the reaction CH3CHO* + O* → CH3CO* + OH* on Mo(110) by RPBE//rev-vdW-DF2 (remark: a lower path, on which other bonds change too, may exist) -> activation energy Ea (reference: reactants adsorbed separately) 1.58 eV
the reaction CCHCH2CCCH2CH2CHO* + O* → CCHCH2CCCH2CH2CO* + OH* on Ru(0001) by RPBE//rev-vdW-DF2 (remark: a lower path, on which other bonds change too, may exist) -> activation energy Ea (reference: reactants adsorbed separately) 1.56 eV